Crystal	Case	Method	Remark	Transition state energy with respect to the separated reactants [eV]	Activation energy of the reverse reaction, measured from the adsorbed products [eV]
(10$\bar{1}$0) surface of fluorinated wurtzite-type ZnO, 11.9 F atoms/nm²	ligand transfer F* + CH3COCl → Cl* + CH3COF, which hands Cl to a top Zn atom (originally bonded to 4 F and 1 O), cell area 1.34 nm²	HSE06-D3(BJ)//r2SCAN+rVV10	r2SCAN+rVV10 missed its lab check on barriers; a higher saddle may lie on the way; the barrier may be largely the molecule's release from another site; the surface is metastable, as it has a lower form	-0.21	0.86